Simulation summary

Crystal & Symmetry & Functional & Remark & Bulk over shear modulus & Longitudinal sound speed [km/s] & Transverse sound speed [km/s] & Mean sound speed [km/s] & Debye temperature [K] & Minimum lattice thermal conductivity [W/(m K)] \\
\hline
KAgF$_5$ & C2/m & r2SCAN & metallic, and in good metals electrons carry most of the heat & 1.64 & 3.59 & 2.08 & 2.31 & 280 & 0.72 \\